First-principles data

| Formula | Case | Theory | Remark | XPS chemical shift of Zn 2p3/2 from the substrate component [eV] |
|---|---|---|---|---|
| hydroxyl-terminated wurtzite ZnO(0001) with bridging OH at a surface density of 5.6 nm⁻² | surface Zn atom (bonded to 3 O, and to O of the adsorbate; 1.2 Å below the adsorbate-free surface's top heavy atom) beside the adsorbed product of the step O-Sn(OMe)3* + H2O → O-Sn(OH)(OMe)2* + MeOH (earlier: Sn(OMe)4 monomer binds at O-H and loses OMe as MeOH), at a coverage of 0.92/nm² | HSE06 ΔSCF on r2SCAN+rVV10 geometries | its lab check passed, but had no case like this; the slab has an unscreened polarization field; the slab's own field lowers the top's lines by roughly 0.2 eV against the substrate's; the product may have lower forms | 0.38 |